{"compound": "[Sc(H₂PO₄)(H₂O)₅]2+ = [Sc(HPO₄)(H₂O)₅]+ + H+ (aqueous)", "system": "ligand, in any protonation state: phosphate", "method": "DLPNO-CCSD(T)/CBS//B3LYP-D4 plus ωB97M-V/SMD solvation with no outer waters and a literature proton hydration energy", "remark": "the same calculation in ωB97M-V/SMD missed its lab check; the method's mean absolute error on like measurements is 4.4 log units", "negative base-10 logarithm of the acid dissociation constant at 25 °C": 0.9}
{"compound": "H⁺ release from aqueous [Ce(C₂H₆O₇P₂)(OH)(H₂O)₅]⁺ with elimination of H₂O to form dissolved [Ce(C₂H₅O₇P₂)(OH)(H₂O)₄]", "system": "ligand, in any protonation state: 1-hydroxyethane-1,1-diphosphonate", "method": "ωB97M-V/SMD//B3LYP-D4 with 12 explicit outer waters", "remark": "this method missed its lab check; the method's mean absolute error on like measurements is 1.6 log units", "negative base-10 logarithm of the acid dissociation constant at 25 °C": -1.3, "standard Gibbs free energy change for the reaction at 25 °C [kJ mol⁻¹]": -7.4}
{"compound": "aqueous equilibrium [Ag(SO4)(H2O)3]⁻ ⇌ [Ag(SO4)(OH)]²⁻ + 2 H2O + H⁺", "system": "ligand, in any protonation state: sulfate", "method": "ωB97M-V/SMD//B3LYP-D4 with no outer waters and a literature proton hydration energy", "remark": "this method missed its lab check; the method's mean absolute error on like measurements is 4.1 log units; a structure keeps a stray imaginary mode", "negative base-10 logarithm of the acid dissociation constant at 25 °C": 11.0, "standard Gibbs free energy change for the reaction at 25 °C [kJ mol⁻¹]": 62.8}
{"compound": "the aqueous equilibrium [Ce(C2O4)(H2O)7]⁺ ⇌ [Ce(C2O4)(OH)(H2O)4] + 2 H2O + H⁺", "system": "ligand, in any protonation state: oxalate", "method": "ωB97M-V/SMD//B3LYP-D4 with 12 explicit outer waters", "remark": "this method missed its lab check; the method's mean absolute error on like measurements is 1.6 log units", "negative base-10 logarithm of the acid dissociation constant at 25 °C": 9.9, "standard Gibbs free energy change for the reaction at 25 °C [kJ mol⁻¹]": 56.8}
{"compound": "protolytic equilibrium [Pb(C₂O₄)(H₂O)₂] ⇌ [Pb(C₂O₄)(OH)(H₂O)]⁻ + H⁺ in aqueous medium", "system": "ligand, in any protonation state: oxalate", "method": "ωB97M-V/SMD//B3LYP-D4 with no outer waters and a literature proton hydration energy", "remark": "this method missed its lab check; the method's mean absolute error on like measurements is 4.1 log units", "negative base-10 logarithm of the acid dissociation constant at 25 °C": 9.2, "standard Gibbs free energy change for the reaction at 25 °C [kJ mol⁻¹]": 52.6}
{"compound": "[Ru(C₃H₄N₂)₂(H₂O)₄]3+ = [Ru(C₃H₄N₂)₂(OH)(H₂O)₃]2+ + H+ (aqueous)", "system": "ligand, in any protonation state: imidazole", "method": "PBE0-D3(BJ)/SMD//B3LYP-D4 with no outer waters and a literature proton hydration energy", "remark": "the same calculation in ωB97M-V/SMD missed its lab check; the method's mean absolute error on like measurements is 4.1 log units", "negative base-10 logarithm of the acid dissociation constant at 25 °C": -3.9}
{"compound": "H⁺ release from aqueous [Pt(C₃H₃O₄)(H₂O)₃]⁺ with elimination of H₂O to form dissolved [Pt(C₃H₂O₄)(H₂O)₂]", "system": "ligand, in any protonation state: malonate", "method": "r2SCAN-D4/SMD//B3LYP-D4 with no outer waters and a literature proton hydration energy", "remark": "the same calculation in ωB97M-V/SMD missed its lab check; the method's mean absolute error on like measurements is 4.0 log units; a structure keeps a stray imaginary mode", "negative base-10 logarithm of the acid dissociation constant at 25 °C": -5.5}
{"compound": "equilibrium [Pb(C₆H₅N₃)(H₂O)₄]²⁺ + H₂O ⇌ [Pb(C₆H₄N₃)(H₂O)₅]⁺ + H⁺ in aqueous solution", "system": "ligand, in any protonation state: benzotriazole", "method": "r2SCAN-D4/SMD//B3LYP-D4 with no outer waters and a literature proton hydration energy", "remark": "the same calculation in ωB97M-V/SMD missed its lab check; the method's mean absolute error on like measurements is 4.0 log units", "negative base-10 logarithm of the acid dissociation constant at 25 °C": 4.7}
{"compound": "aqueous deprotonation reaction [Fe(H₃SiO₄)(H₂O)₅]⁺ → [Fe(H₃SiO₄)(OH)(H₂O)₄] + H⁺", "system": "ligand, in any protonation state: silicate", "method": "ωB97M-V/C-PCM//B3LYP-D4 with no outer waters and a literature proton hydration energy", "remark": "the same calculation in ωB97M-V/SMD missed its lab check", "negative base-10 logarithm of the acid dissociation constant at 25 °C": 10.3}
{"compound": "H⁺ release from aqueous [Hg(C₃H₃O₄)(H₂O)₄]⁺ with elimination of H₂O to form dissolved [Hg(C₃H₃O₄)(OH)(H₂O)₂]", "system": "ligand, in any protonation state: malonate", "method": "ωB97M-V/SMD//B3LYP-D4 with no outer waters and a literature proton hydration energy", "remark": "this method missed its lab check; the method's mean absolute error on like measurements is 4.1 log units", "negative base-10 logarithm of the acid dissociation constant at 25 °C": -2.0, "standard Gibbs free energy change for the reaction at 25 °C [kJ mol⁻¹]": -11.3}
{"compound": "protolytic equilibrium [Sn(SO₄)(H₂O)₃] ⇌ [Sn(SO₄)(OH)(H₂O)₂]⁻ + H⁺ in aqueous medium", "system": "ligand, in any protonation state: sulfate", "method": "ωB97M-V/C-PCM//B3LYP-D4 with no outer waters and a literature proton hydration energy", "remark": "the same calculation in ωB97M-V/SMD missed its lab check", "negative base-10 logarithm of the acid dissociation constant at 25 °C": 0.8}
{"compound": "protolytic equilibrium [Au(C₅H₇O₂)(H₂O)] ⇌ [Au(C₅H₇O₂)(OH)]⁻ + H⁺ in aqueous medium", "system": "ligand, in any protonation state: acetylacetonate", "method": "LC-ωPBE-D3(BJ)/SMD//B3LYP-D4 with no outer waters and a literature proton hydration energy", "remark": "the same calculation in ωB97M-V/SMD missed its lab check; the method's mean absolute error on like measurements is 4.1 log units", "negative base-10 logarithm of the acid dissociation constant at 25 °C": 9.2}
{"compound": "[La(C₂H₃O₂)(H₂O)₈]2+ = [La(C₂H₃O₂)(OH)(H₂O)₇]+ + H+ (aqueous)", "system": "ligand, in any protonation state: acetate", "method": "r2SCAN-D4/SMD//B3LYP-D4 with no outer waters and a literature proton hydration energy", "remark": "the same calculation in ωB97M-V/SMD missed its lab check; the method's mean absolute error on like measurements is 4.0 log units", "negative base-10 logarithm of the acid dissociation constant at 25 °C": 12.0}
{"compound": "protolytic equilibrium [As(H₃SiO₄)(OH)₂] ⇌ [As(H₂SiO₄)(OH)₂]⁻ + H⁺ in aqueous medium", "system": "ligand, in any protonation state: silicate", "method": "LC-ωPBE-D3(BJ)/SMD//B3LYP-D4 with no outer waters and a literature proton hydration energy", "remark": "the same calculation in ωB97M-V/SMD missed its lab check; the method's mean absolute error on like measurements is 4.1 log units", "negative base-10 logarithm of the acid dissociation constant at 25 °C": 12.7}
{"compound": "the aqueous equilibrium [CeF5(H2O)2]⁻ ⇌ [CeF5(OH)]²⁻ + H2O + H⁺", "method": "LC-ωPBE-D3(BJ)/SMD//B3LYP-D4 with no outer waters and a literature proton hydration energy", "remark": "the same calculation in ωB97M-V/SMD missed its lab check; the method's mean absolute error on like measurements is 4.1 log units", "negative base-10 logarithm of the acid dissociation constant at 25 °C": 8.9}
{"compound": "the aqueous equilibrium [Ti(C6H4O2)2(H2O)2] ⇌ [Ti(C6H4O2)2(OH)(H2O)]⁻ + H⁺", "system": "ligand, in any protonation state: catecholate", "method": "PBE0-D3(BJ)/SMD//B3LYP-D4 with no outer waters and a literature proton hydration energy", "remark": "the same calculation in ωB97M-V/SMD missed its lab check; the method's mean absolute error on like measurements is 4.1 log units", "negative base-10 logarithm of the acid dissociation constant at 25 °C": 2.4}
{"compound": "the aqueous equilibrium [Ce(C10H13N2O8)(H2O)2] ⇌ [Ce(C10H12N2O8)(H2O)2]⁻ + H⁺", "system": "ligand, in any protonation state: ethylenediaminetetraacetate", "method": "PBE0-D3(BJ)/SMD//B3LYP-D4 with 12 explicit outer waters", "remark": "the same calculation in ωB97M-V/SMD missed its lab check; the method's mean absolute error on like measurements is 2.2 log units", "negative base-10 logarithm of the acid dissociation constant at 25 °C": 3.9}
{"compound": "[Ga(C₂H₃N₃)₂(H₂O)₄]3+ = [Ga(C₂H₃N₃)₂(OH)(H₂O)₃]2+ + H+ (aqueous)", "system": "ligand, in any protonation state: 1,2,4-triazole", "method": "ωB97M-V/SMD//B3LYP-D4 with 12 explicit outer waters", "remark": "this method missed its lab check; the method's mean absolute error on like measurements is 1.6 log units; a structure keeps a stray imaginary mode", "negative base-10 logarithm of the acid dissociation constant at 25 °C": 0.0, "standard Gibbs free energy change for the reaction at 25 °C [kJ mol⁻¹]": 0.3}
{"compound": "the aqueous equilibrium [Zr(C2H5NO2)(OH)2(H2O)4]²⁺ ⇌ [Zr(C2H4NO2)(OH)2(H2O)3]⁺ + H2O + H⁺", "system": "ligand, in any protonation state: glycinate", "method": "ωB97M-V/SMD//B3LYP-D4 with 12 explicit outer waters plus a DLPNO-CCSD(T) correction found without them", "remark": "the same calculation in ωB97M-V/SMD missed its lab check; the method's mean absolute error on like measurements is 1.9 log units", "negative base-10 logarithm of the acid dissociation constant at 25 °C": -0.9}
{"compound": "the aqueous equilibrium [Ce(C4H5O6)(H2O)6]²⁺ ⇌ [Ce(C4H4O6)(H2O)6]⁺ + H⁺", "system": "ligand, in any protonation state: L-tartrate", "method": "r2SCAN-D4/SMD//B3LYP-D4 with no outer waters and a literature proton hydration energy", "remark": "the same calculation in ωB97M-V/SMD missed its lab check; the method's mean absolute error on like measurements is 4.0 log units; Ce's f orbital was held fixed, which can move it by several kJ/mol", "negative base-10 logarithm of the acid dissociation constant at 25 °C": -1.6}
{"compound": "[Ru(SO₄)₂(H₂O)₄]⁻ = [Ru(SO₄)₂(OH)(H₂O)₃]²⁻ + H⁺ (aqueous)", "system": "ligand, in any protonation state: sulfate", "method": "r2SCAN-D4/SMD//B3LYP-D4 with no outer waters and a literature proton hydration energy", "remark": "the same calculation in ωB97M-V/SMD missed its lab check; the method's mean absolute error on like measurements is 4.0 log units", "negative base-10 logarithm of the acid dissociation constant at 25 °C": 3.6}
{"compound": "the aqueous equilibrium [Bi(NO3)(H2O)7]²⁺ ⇌ [Bi(NO3)(OH)(H2O)5]⁺ + H2O + H⁺", "system": "ligand, in any protonation state: nitrate", "method": "ωB97M-V/SMD//B3LYP-D4 with no outer waters and a literature proton hydration energy", "remark": "this method missed its lab check; the method's mean absolute error on like measurements is 4.1 log units", "negative base-10 logarithm of the acid dissociation constant at 25 °C": -1.8, "standard Gibbs free energy change for the reaction at 25 °C [kJ mol⁻¹]": -10.4}
{"compound": "acid-base equilibrium Sr(C₂H₇O₇P₂)(H₂O)₇⁺ = Sr(C₂H₆O₇P₂)(H₂O)₅⁰ + 2 H₂O + H⁺ in aqueous medium", "system": "ligand, in any protonation state: 1-hydroxyethane-1,1-diphosphonate", "method": "LC-ωPBE-D3(BJ)/SMD//B3LYP-D4 with no outer waters and a literature proton hydration energy", "remark": "the same calculation in ωB97M-V/SMD missed its lab check; the method's mean absolute error on like measurements is 4.1 log units", "negative base-10 logarithm of the acid dissociation constant at 25 °C": -4.4}
{"compound": "the aqueous equilibrium [B(H3SiO4)(OH)2] + H2O ⇌ [B(H3SiO4)(OH)3]⁻ + H⁺", "system": "ligand, in any protonation state: silicate", "method": "LC-ωPBE-D3(BJ)/SMD//B3LYP-D4 with no outer waters and a literature proton hydration energy", "remark": "the same calculation in ωB97M-V/SMD missed its lab check; the method's mean absolute error on like measurements is 4.1 log units", "negative base-10 logarithm of the acid dissociation constant at 25 °C": 11.3}